First-principles data

Q: What does GGA-PBEsol give for W2MoGe3Si3 [I4mm]?
A: The heat of formation is -0.3 eV per atom.

Q: What does r2SCAN meta-GGA give for Ge₄C [No. 119]?
A: The heat of formation is 0.4 eV per atom.

Q: What does PET-MAD-S 1.6 (machine-learned potential) give for NbTi3Si2Ge2 [Pmmm]?
A: The heat of formation is -0.4 eV per atom.

Q: What does GGA-PBE give for Nb₆AlP (niobium aluminum phosphide) [No. 200] (remark: doubtful: it includes the strain energy of another functional's geometry)?
A: The heat of formation is -0.3 eV per atom.